Computed values

Crystal & Theory & Remark & Band offset CBM(Al$_{0.625}$Ga$_{0.375}$P$_{0.75}$Sb$_{0.25}$) − CBM(Si$_{0.03125}$Ge$_{0.96875}$) [eV] \\
\hline
Si0.03125Ge0.96875/Al0.625Ga0.375P0.75Sb0.25 on ZnS0.625Te0.375(110) & HSE06 + spin-orbit coupling & this method failed a lab check: barrier for electrons & 0.044 \\